Calculated properties

r2SCAN meta-GGA predicts that aluminum-site thallium (site 5 of 5) in La₂AuAl₇ (C222, no. 21) (1/21 substitution) has a D(E) averaged from about 0.4 eV below to about 0.4 eV above E_F of 0.334 states/eV per atom.
HSEsol gives a (100)-oriented surface of CaRuBN (P4/nmm, no. 129) (7.1 Å slab) a work function of 3.56 eV.
HSE06 hybrid DFT gives La₂CdZnSbPO₂ (I2₁2₁2₁, no. 24) a calculated bandgap of 1.40 eV.
r2SCAN meta-GGA gives a (112̄0)-oriented surface of IrRh₂Pt (R3̄m, no. 166) (8.1 Å slab) a surface energy γ of 2.62 J m⁻².
DFT (PBEsol) predicts that a neutral missing indium atom in Zr₇In (Fm3̄m, no. 225) (32-atom supercell) has a D(E) averaged from about 0.4 eV below to about 0.4 eV above E_F of 1.406 states/eV per atom.
DFT-LDA predicts that a (101̄0)-oriented surface of NiAs-type aluminium phosphide (P6₃/mmc, no. 194) (9.3 Å slab) has a D(E) averaged from about 0.2 eV below to about 0.2 eV above E_F of 0.302 states/eV per atom.
DFT-LDA gives a (100)-oriented surface of SrIr₂As₂ (I4/mmm, no. 139) (6.1 Å slab) (remark: doubtful) a work function of 4.06 eV.
rMS-RPBEl predicts that Ca₆PdSb₂ (P6̄2m, no. 189) has a formation enthalpy of -0.70 eV/atom.